Compound; Symmetry; Functional; Result
monoclinic Nb5S2; C2/c; r²SCAN; "average Nb Bader charge 0.64 e; average S Bader charge -1.59 e"
monoclinic Tl2CaOsO6; C2/m; r²SCAN; "closest Os–O contact distance 1.85 angstrom; closest Ca–O contact distance 2.33 angstrom; closest Tl–O contact distance 2.79 angstrom"
trigonal TlCaSbI6; P312; r2SCAN+rVV10; "zz component of the Tl electric-field-gradient tensor in its principal axis system -0.172 ×10²¹ V/m²; Tl quadrupolar asymmetry parameter η_Q 0.00; zz component of the Ca electric-field-gradient tensor in its principal axis system 0.134 ×10²¹ V/m²; Ca quadrupolar asymmetry parameter η_Q 0.00; absolute value of eQV_zz/h at the calcium nucleus 0.132 MHz; highest Ca NQR frequency 0.028 MHz"
tetragonal NiIr2Pt; P4mm; r²SCAN; magnitude of m_s(Ni) with SOC 0.54 μ_B
rhombohedral Sr4LaY3Te8; R-3m; r2SCAN+rVV10; "L* value 41; a* 3; b* value -15; C* 15"
tetragonal CoAg3Zn4; P4/mmm; r²SCAN; net magnetic moment μ 0.00 μB/atom
C12H14N4S2; P-1; r2SCAN+rVV10; heat of formation -0.01 eV atom⁻¹
orthorhombic CaGa2O4 (calcium gallate); Pbcm; r²SCAN; "single-crystal elastic constant C44 90.4 GPa; single-crystal elastic constant C55 52.2 GPa; single-crystal elastic constant C66 44.6 GPa"
tetragonal CsPO2N2H4; P43212; r²SCAN; "zz component of the O electric-field-gradient tensor in its principal axis system 7.56 ×10²¹ V/m²; O quadrupolar asymmetry parameter η_Q 0.19; absolute value of eQV_zz/h at the oxygen nucleus 4.68 MHz; highest O NQR frequency 1.39 MHz; zz component of the N electric-field-gradient tensor in its principal axis system -7.49 ×10²¹ V/m²; N quadrupolar asymmetry parameter η_Q 0.12"
MgZnSn; P63mc; r²SCAN; "average Mg Bader charge 1.55 e; average Zn Bader charge -0.51 e; average Sn Bader charge -1.04 e"
tetragonal Ca2MgPd4Ga3; P-4m2; r²SCAN; "ε″ (interband, 0.5 eV) 129; ε″ (interband, 0.75 eV) 53; ε″ (interband, 1 eV) 36; ε″ (interband, 1.25 eV) 30; ε″ (interband, 1.5 eV) 22; ε″ (interband, 2 eV) 12"
monoclinic YAg3Sc2Te6; C2/m; r2SCAN+rVV10; energy spacing of the two uppermost valence bands 0.00 eV